Simulation summary

Pd₈AuIn₂ (space group C2/m) by DFT (r2SCAN) -> N_4d(EF) of Pd in states/(eV·Pd atom) 0.36, N_5d(EF) of Au in states/(eV·Au atom) 0.13, N_5s(EF) of In in states/(eV·In atom) 0.069, N_5p(EF) of In in states/(eV·In atom) 0.28